Calculated properties

Calculations on [Cd(C<sub>6</sub>H<sub>5</sub>O<sub>2</sub>)(H<sub>2</sub>O)<sub>4</sub>]⁺(aq) (distorted octahedral, singlet, ligand bound by 1 phenolic O and 1 phenolic OH, protonated at coordinated phenolic O; ligand, in any protonation state: catecholate) with B3LYP-D4/C-PCM with no outer waters yield a highest harmonic frequency of 3828 cm-1.
With r2SCAN, we obtain for a Ga atom (bonded to 4 O; 3.24 Å from the defect) at interstitial H (charge +1; as a hydroxyl; nearest metals Ga at 2.4 Å, Ga at 2.4 Å, Ga at 2.4 Å, Ga at 2.5 Å and Ga at 2.9 Å) in non-crystalline Ga-Zn oxide of metal composition Ga:Zn = 5:1 (remark: such values missed their lab check; a learned potential made the glass) a C_Q(⁷¹Ga) of -11.1 MHz and a η (EFG) of 0.88.
Calculations on Sr- and Ta-codoped o-Hf<sub>0.5</sub>Zr<sub>0.5</sub>O<sub>2</sub> (Pca2₁), Sr at 6.25% and Ta at 12.5% of the cation sublattice (cell relaxed to zero stress, single Hf<sub>13</sub>Zr<sub>13</sub>Ta<sub>4</sub>Sr<sub>2</sub>O<sub>64</sub> SQS, lowest-energy polarization inversion path found with no imposed uniformity, 32 f.u.) with PBEsol (remark: not checked against measurements) yield an energy barrier for polarization reversal of 26.3 meV per formula unit.
With r2SCAN+rVV10 on rev-vdW-DF2 geometries, we obtain for an ordered monolayer of the phosphonic acid C11H23O3P (R-PO(OH)2 → RPO3H* + ½ H2, R = undec-10-enyl) on clean Ni(111) (Γ = 3.21 molecules nm⁻², 1/cell) (remark: not checked against measurements; uncertain by about 0.2 μB) an adsorbate-induced shift in the spin moment of the FM slab of 0.1 μB per molecule.
With B3LYP-D4/C-PCM, we obtain for the intermediate in the aqueous oxidation of the Si-Si bond of Si(OH)3-SiH2PH2 (a cluster model of phosphorus-doped silicon) by HO2⁻ (3 further explicit waters, etchant at 1 mol/L, multistep oxidation; at this point: adduct) a r(Si–Si_leaving) of 2.377 Å.
Calculations on heavily silicon-doped GaAlAs<sub>2</sub> (P-4m2) with 12.5% aluminum-site substitution (1.4×10²¹ cm⁻³) (ordered alloy phase, periodic dopants in the neutral charge state, undoped r2SCAN lattice vectors, spin-orbit effects omitted) with r2SCAN (remark: the same calculation in HSE06 missed its lab check) yield a band-filling shift of the absorption edge for as many electrons in the rigid bands of the dopant-free host of 0.504 eV, a m*<sub>opt</sub> (undoped host, rigid bands, same electron concentration) of 0.366 m0 and an unscreened plasma frequency ħω_p (rigid-band model of the undoped host, same electron density) of 2.27 eV.
With HSE06, we obtain for P<sub>i</sub> in InP (total magnetic moment 0 μB for q = +1 and 1 μB for q = 0) (remark: one vibration describes it poorly; such barriers missed their lab check, and real ones can be far lower) a classical electron capture barrier at charge +1 from the configuration coordinate diagram of 0.30 eV.
Calculations on interstitial oxygen in the asymmetric Σ17 (1 -5 5)/(-7 -1 1) boundary with 61.9° misorientation in fluorite-structured CoSi<sub>2</sub> (MLIP stability rank 55/77 (rank 1 most stable), solute coverage 0.99 atoms/nm²) with RPBE (remark: not checked against measurements; may depend on the cell's size) yield an E<sub>seg</sub> (vs. most stable site in bulk CoSi<sub>2</sub>, negative = bound) of 0.42 eV.
With PBE0-D3(BJ) on r2SCAN+rVV10 geometries, we obtain for the reaction P-O + HCl → P-Cl + H-O of one molecule with one P-O bond in B/P co-doped amorphous silica (3 B and 2 P per 14 Si, Si<sub>28</sub>B<sub>6</sub>P<sub>4</sub>O<sub>75</sub> supercell) (one reaction site chosen for a low transition state: 1.56 Å bond, attacked P 4-fold coordinated by O, leaving O linked to 1 P and 1 Si at 134° from the bond) (remark: the glass is a bond-switching model; the highest of 2 saddles) a calculated E<sub>g</sub> (Γ point, TS) of 7.50 eV.
Calculations on the H<sub>2</sub>O<sub>2</sub>-induced oxidation in water of the Si–Ge linkage in a Si(OH)<sub>2</sub>F–GeH<sub>3</sub> cluster representing SiGe (stepwise oxidative pathway, 1 M etchant, 3 added explicit waters) with LC-ωPBE-D3(BJ)/SMD//B3LYP-D4 (remark: this method missed its lab check; ωB97M-V's barriers for Ge and SiGe are far above those from measured etch rates) yield a Gibbs free energy of activation ΔG‡ at 25 °C for the greatest climb from the reactants or any previously reached minimum of 105.4 kJ mol⁻¹ and a log10 of the Eyring rate constant per bond (s⁻¹) at 25 °C and 1 M etchant of -5.7.
Calculations on an O vacancy holding one H in amorphous In-Mg oxide (In:Mg = 5:1) with HSE06 (relaxed in HSE06) (remark: a learned potential made the glass; not checked against measurements) yield a site-to-site standard deviation of the H incorporation energy into the vacancy from H<sub>2</sub> gas, per H, q = 0 (empty) and q = +1 (filled), E<sub>F</sub> at the CBM of 0.22 eV and a site-to-site standard deviation of the H incorporation energy into the vacancy from H<sub>2</sub> gas, per H, q = +2 (empty) and q = +1 (filled), E<sub>F</sub> at the CBM of 0.46 eV.
Calculations on the gas-phase formation of W(CH<sub>3</sub>)<sub>5</sub>I and CH<sub>4</sub> from W(CH<sub>3</sub>)<sub>6</sub> and HI by protonolysis with transition-state theory with Eckart tunneling on ωB97M-V//ωB97X-D3(BJ) (remark: this method missed its lab check on rates) yield a log10 of the reaction efficiency k/k<sub>coll</sub> at 100 °C in the high-pressure limit of -10.6, a log10 of the reaction efficiency k/k<sub>coll</sub> at 200 °C in the high-pressure limit of -9.4, a log10 of the reaction efficiency k/k<sub>coll</sub> at 300 °C in the high-pressure limit of -8.6 and a log10 of the reaction efficiency k/k<sub>coll</sub> at 400 °C in the high-pressure limit of -8.1.
Calculations on the recoil ejection of MgF4 from the surface of initially bare MgO(100), then modified (O replaced by 2 F: 5.7 per nm²) (kick along the outward normal to the group MgF4 as a whole with ligands that it shared with its neighbours, which has 1 Mg-O and 8 F-Mg bonds to the surface and whose Mg lies 0.16 Å below the highest atom, 1.41 nm² cell at 0 K) with HSE06 on r2SCAN geometries (remark: not checked against measurements) yield a neutral MgF<sub>4</sub> removal energy at frozen geometry of 17.55 eV.
Calculations on a Ga atom (bonded to 4 O; 3.85 Å from the defect) at an O vacancy holding two H (charge 0; as two H on metals; the missing O was bonded to 1 Ga and 3 Zn; nearest metals Ga at 1.8 Å, Zn at 2.1 Å, Zn at 2.2 Å, Zn at 3.1 Å and Zn at 3.2 Å) in non-crystalline Ga-Zn oxide of metal composition Ga:Zn = 1:2 with LAK on r2SCAN geometries (remark: such values missed their lab check; a learned potential made the glass; includes a lasting rearrangement of the glass) yield a C_Q(⁷¹Ga) of 9.4 MHz.
Calculations on the reaction Co(acac)2* → Co(CH3C(O)CHC(CH2)O)(acac)* + H* on Co/Si-terminated CoSi(100) precovered with 5.1 CH3 per nm² (1.56 nm² cell, acac: acetylacetonate) with optB88-vdW//rev-vdW-DF2 (remark: the same calculation in rev-vdW-DF2 missed its lab check on clean surfaces' barriers; it binds differently on the clean surface) yield a transition-state destabilization relative to the clean surface, both energies referenced to the gas (positive = less stable) of 2.19 eV.
With r2SCAN, we obtain for the (B<sub>Si</sub>–Y<sub>Hf</sub>) defect complex in zircon-type HfSiO<sub>4</sub> (charge 0, atom: B with 4 O at 1.38 to 1.54 Å, part of the defect) a ground-state partial charge on boron from Bader analysis of 2.38 e.
Calculations on an O atom (bonded to 1 In and 3 Zn at 1.91 to 2.19 Å) in amorphous InGaZnO_x (In/Ga/Zn molar ratio 1/1/2) (no defects, quench #8) with HSE06 on r2SCAN geometries (remark: such values missed their lab check; a learned potential made the glass) yield a nuclear quadrupole coupling constant C_Q of ¹⁷O of 1.24 MHz.
With r2SCAN, we obtain for nitrogen diffusing along a symmetric Σ3 (112)[1-10] tilt boundary in FCC rhodium (remark: this method missed its lab check) an energy of substitutional N relative to the lowest-energy N configuration there of 1.10 eV and a relative energy of interstitial N, referenced to the most stable N state there of 0.00 eV.
Calculations on Al<sub>Zn</sub> in ZnO (charge +1, C3v symmetry, local vibrational mode: the highest of 5, 2-fold degenerate) with HSE06 at r2SCAN's lattice (remark: its lab check passed, but had no case like this) yield a harmonic frequency of 699 cm-1.
With HSE06 on r2SCAN geometries, we obtain for an O atom (bonded to 2 In and 1 Ga at 1.83 to 2.22 Å) in amorphous In-Ga oxide (In:Ga = 1:2) (defect-free, quenched sample 3) (remark: such values missed their lab check; a learned potential made the glass) a nuclear quadrupole coupling constant C_Q of ¹⁷O of 5.61 MHz.
With harmonic transition-state theory on rev-vdW-DF2, we obtain for the H-transfer step from adsorbed SiH(CH<sub>3</sub>)<sub>3</sub> to the Pt(111) surface, SiH(CH<sub>3</sub>)<sub>3</sub>* → Si(CH<sub>3</sub>)<sub>3</sub>* + H* (remark: this method missed its lab check on barriers; the path may rise further; it probably has a faster way to split; only an estimate, as no saddle converged) a log10 k<sub>fwd</sub> (s⁻¹) at 200 °C of 6.0, a log10 k<sub>fwd</sub> (s⁻¹) at 300 °C of 6.9, a log10 k<sub>fwd</sub> (s⁻¹) at 400 °C of 7.6, a log₁₀(k_−1/s⁻¹), reverse step, per site with θ = 1 for each reacting adsorbate, T = 300 °C of -5.8 and a log10 of the reactive sticking coefficient at 300 °C of -3.9.
Calculations on Ga segregant at the Ti-terminated Mo(110)/TiN(111) coincidence interface (ground-state solute site, one solute per 0.98 nm² of interface, lattice-matched at 14:13 surface cells with a 0.8° twist, TiN strained by 0.2% and -2.7%) with r2SCAN (remark: an idealized interface, with no sites tried inside the TiN) yield a shortest Ga-Mo distance from the solute of 2.71 Å, a shortest Ga-Ti distance from the solute of 2.71 Å, a shortest Ga-N distance from the solute of 3.52 Å, a net Bader charge of the Ga solute of -0.54 e and a Voronoi volume of the Ga solute of 16.3 Å^3.
Calculations on the gas-phase protolysis SiHCl3 + CH3CH2OH → SiCl3OCH2CH3 + H2 with r2SCAN-D4//ωB97X-D3(BJ) yield a ΔH<sub>rxn</sub> at 298 K of -112.6 kJ mol⁻¹.
With PBEsol on HSE06 geometries, we obtain for Au<sub>Zr</sub> in monoclinic ZrO<sub>2</sub> [P2<sub>1</sub>/c, monoclinic] (charge +2, spin 1/2, about C1 symmetry, nucleus: Au with 6 O at 1.96 to 2.07 Å, part of the defect, 2.89 Å from the atom with the most spin) (remark: transition-metal guests' couplings missed their lab check) an A<sub>iso</sub>(¹⁹⁷Au) of -2.73 MHz and a ¹⁹⁷Au hyperfine anisotropy parameter (A<sub>∥</sub> − a<sub>iso</sub>)/2 of -0.09 MHz.
With HSE06-D3(BJ)//r2SCAN+rVV10 with a CCSD(T) cluster correction, we obtain for the reaction N-SiHCl2* + H → N-SiCl2* + H2 (hydrogen abstraction by a radical; following N-H* + SiHCl3 → N-SiHCl2* + HCl; the grafted Si is bonded to one NH of the surface) on β-Si3N4(0001) with 6.0 NH2 and 6.0 NH per nm² (1.50 nm² cell) (remark: not checked against measurements) a reaction energy after byproduct desorption, relative to the separated reactants of -0.55 eV, a reaction energy ΔE<sub>r</sub> before product desorption, referenced to the separated reactants of -0.60 eV and a desorption energy of the gaseous byproduct of 0.05 eV.
Calculations on gaseous Ge(tBu)Cl3 (name: (tert-butyl)trichlorogermane) with G0W0@ωB97X-D3(BJ)//ωB97X-D3(BJ) yield a binding energy of occupied level 7 counted down from the HOMO, degenerate levels counted once of 13.8 eV, a binding energy of occupied level 8 counted down from the HOMO, degenerate levels counted once of 14.5 eV, a binding energy of occupied level 9 counted down from the HOMO, degenerate levels counted once of 15.7 eV, a binding energy of occupied level 10 counted down from the HOMO, degenerate levels counted once of 16.0 eV, a binding energy of occupied level 11 counted down from the HOMO, degenerate levels counted once of 17.5 eV and a binding energy of occupied level 12 counted down from the HOMO, degenerate levels counted once of 19.4 eV.
With r2SCAN, we obtain for the (Ga<sub>Si</sub>–Se<sub>Si</sub>) defect complex in Si (minimum-energy configuration at every charge state) a relaxation volume (charge state +1, electron reservoir at the VBM) of 8.0 Å^3, a relaxation volume of the defect with charge +1, electron chemical potential at the CBM of 5.2 Å^3, a dE_f/dε_∥ ((001) biaxial strain, tension positive, charge state +1, E<sub>F</sub> = E<sub>VBM</sub>) of -61 meV/% and a rate of change of formation energy with axial tensile strain, stress applied along [110] only, charge +1, electron chemical potential at the valence band maximum of -29 meV/%.
Calculations on a Ga atom (bonded to 4 O; 2.99 Å from the defect) at an O vacancy holding one H (charge -1; as H on metal; the missing O was bonded to 2 Ga and 1 Zn; nearest metals Zn at 1.8 Å, Ga at 1.8 Å, Ga at 2.4 Å, Ga at 3.0 Å and Ga at 3.2 Å) in non-crystalline Ga-Zn oxide of metal composition Ga:Zn = 2:1 with LAK on r2SCAN geometries (remark: such values missed their lab check; a learned potential made the glass; it may ionize in a larger cell; metals trap two of the electrons) yield a C_Q(⁷¹Ga) of 13.8 MHz.
Calculations on gaseous GeMe3(SiMe3) (name: trimethyl(trimethylsilyl)germane) with G0W0@ωB97X-D3(BJ)//ωB97X-D3(BJ) yield a binding energy of occupied level 7 counted down from the HOMO, degenerate levels counted once of 14.6 eV, a binding energy of occupied level 8 counted down from the HOMO, degenerate levels counted once of 14.9 eV and a binding energy of occupied level 9 counted down from the HOMO, degenerate levels counted once of 16.5 eV.
Calculations on the (Si<sub>Hf</sub>–Zr<sub>Hf</sub>) defect complex in ferroelectric orthorhombic HfO<sub>2</sub> (charge +1, spin 1/2, about C1 symmetry, nucleus: Si with 6 O at 1.78 to 1.87 Å, part of the defect, 1.78 Å from the atom with the most spin) with r2SCAN on HSE06 geometries (remark: the electron may be partly the host's own; the isotropic part lacks core polarization) yield an isotropic HFCC of ²⁹Si of 29.9 MHz and a ²⁹Si anisotropic HFCC A<sub>aniso</sub> (A∥ = A<sub>iso</sub> + 2A_aniso) of -0.42 MHz.
With binary-encounter-Bethe (BEB) theory on Hartree-Fock orbitals with an ωB97M-V threshold, we obtain for gaseous SeCl(OtBu) (name: (tert-butoxo)chloroselenium) (remark: not checked against measurements) an electron energy at the peak of the ionisation cross section of 75 eV.
With ωB97M-V/SMD//B3LYP-D4, we obtain for the aqueous-phase hydrolysis of the Si-O linkage by water in the SiF<sub>3</sub>-OSiH<sub>3</sub> cluster representing SiO<sub>2</sub> (with 1 more explicit water, in pure H2O, adduct-forming associative path) (remark: this method missed its lab check) a gas-phase electronic contribution to the activation free energy at 25 °C of 59.6 kJ mol⁻¹, a continuum solvation component of the Gibbs free energy barrier at 25 °C of -59.6 kJ mol⁻¹, a ΔZPE‡ at 25 °C of 9.7 kJ mol⁻¹, a finite-temperature enthalpy correction to the Gibbs free energy barrier (without ZPVE) at 25 °C of -6.8 kJ mol⁻¹ and an activation entropy term −TΔS‡ at 25 °C of 50.3 kJ mol⁻¹.